* Mg3AuIn (space group Pm-3m, #221): r2SCAN meta-GGA bulk modulus B0 61 GPa
* Y6PtP2S3 (space group C2/m, #12): r2SCAN meta-GGA real relative permittivity (n² − k²) at 633 nm -0.01, ε″(633 nm) 5.2
* KAtO3 (space group R3m, #160): r2SCAN meta-GGA formation energy per atom -0.98 eV/atom
* Pd3Bi (space group I4/mmm, #139): r2SCAN meta-GGA Drude plasma energy ħΩ_p 4.80 eV, RMS Fermi velocity 6.71 ×10⁵ m/s, bulk resistivity × electron mean free path 15.2 ×10⁻¹⁶ Ω m², minimum plasma energy ħω_p 4.25 eV, Drude plasma energy (maximum over directions) 5.74 eV, ρλ product along the best axis 11.3 ×10⁻¹⁶ Ω m²
* YAlGe (space group P-6m2, #187): r2SCAN meta-GGA ε″ (interband, 0.5 eV) 48, ε″ (interband, 0.75 eV) 57, ε″ (interband, 1 eV) 40, ε″ (interband, 1.25 eV) 31, ε″ (interband, 1.5 eV) 28, ε″ (interband, 2 eV) 30
* Y5Pd6In11 (space group Cmmm, #65): r2SCAN meta-GGA per-atom electron population of the occupied In(5p) states 2.2, occupied In 5p band center relative to the Fermi level -3.08 eV
* EuPtGe (space group P213, #198): r2SCAN meta-GGA Drude plasma energy ħΩ_p 2.27 eV, RMS Fermi velocity 3.40 ×10⁵ m/s, bulk resistivity × electron mean free path 38.8 ×10⁻¹⁶ Ω m², current spin polarization -41 %
* Mg2Cu3Zn (space group P63/mmc, #194): r2SCAN meta-GGA CIE L* 89, CIELAB red-green coordinate a* 0.00, b* coordinate in CIELAB colour space 6, CIE 1976 a,b chroma 6
* Na6ICl5 (space group C2/m, #12): r2SCAN+rVV10 energy separation between the two highest valence bands 0.01 eV
* La3Pt2Cu2Ge4 (space group Immm): r2SCAN meta-GGA average Bader volume of La 22.4 Å^3, average Bader volume of Pt 21.2 Å^3, average Bader volume of Cu 18.6 Å^3, average Bader volume of Ge 20.6 Å^3
* Hf2Ta4C3As3 (space group C2/c, #15): r2SCAN meta-GGA electronic DOS at the Fermi energy 0.22 per eV per atom
* Na2MnCr2Se6 (space group C2/m, #12): HSE06 hybrid DFT computed direct gap Eg^dir 0.59 eV